First-principles data

delafossite AgScO2 (R-3m), O vacancy by r²SCAN with HSE06 band edges (remark: further charges may be stable) => number of unpaired spins in charge state +2 0.00, number of unpaired spins in charge state +1 1, number of unpaired spins in charge state 0 0.00
baddeleyite-type TiO2, vanadium substituting for titanium by r²SCAN with HSE06 band edges => number of unpaired spins in charge state +1 0.00, number of unpaired spins in charge state 0 1, number of unpaired spins in charge state -1 2
pyrite-type FeSe2, antimony substituting for selenium (Sb_Se) by r²SCAN with HSE06 band edges => number of unpaired spins in charge state 0 1, number of unpaired spins in charge state -1 0.00
Ba2HfO4 (I4/mmm), niobium substituting for hafnium (Nb_Hf) by r²SCAN with HSE06 band edges => number of unpaired spins in charge state +1 0.00, number of unpaired spins in charge state 0 1, number of unpaired spins in charge state -1 2, number of unpaired spins in charge state -2 3
Ag2In2SeS3 (C2), nitrogen substituting for sulfur (N_S), site multiplicity 2, Wyckoff letter b, coordinates 0, 0.25, 0.5 by r²SCAN+rVV10 with HSE06 band edges => number of unpaired spins in charge state 0 1, number of unpaired spins in charge state -1 0.00
In7GaO12 (C2/c), N on O's site, site 8f at 0.1 0.13 0.74 by r²SCAN with HSE06 band edges => number of unpaired spins in charge state +3 2, number of unpaired spins in charge state +2 1, number of unpaired spins in charge state +1 0.00, number of unpaired spins in charge state 0 1, number of unpaired spins in charge state -1 0.00
BaIn2Se4 (Fddd), potassium substituting for barium (K_Ba), site multiplicity 8, Wyckoff letter b, coordinates 0.12, 0.12, 0.62 by r²SCAN+rVV10 with HSE06 band edges (remark: further charges may be stable) => number of unpaired spins in charge state 0 1, number of unpaired spins in charge state -1 0.00
rocksaline MgMoN2, oxygen substituting for nitrogen (O_N) by r²SCAN with HSE06 band edges (remark: further charges may be stable) => number of unpaired spins in charge state +1 0.00, number of unpaired spins in charge state 0 1
Ag2AlBS4 (I-4), Al vacancy by r²SCAN with HSE06 band edges => number of unpaired spins in charge state +1 0.00, number of unpaired spins in charge state 0 1, number of unpaired spins in charge state -1 0.00, number of unpaired spins in charge state -2 1, number of unpaired spins in charge state -3 0.00
BaNb2O6 (Pbam), chlorine substituting for oxygen (Cl_O), site multiplicity 4, Wyckoff letter h, frac. coords 0.2 0.54 0.5 by r²SCAN with HSE06 band edges (remark: further charges may be stable) => number of unpaired spins in charge state +1 0.00, number of unpaired spins in charge state 0 1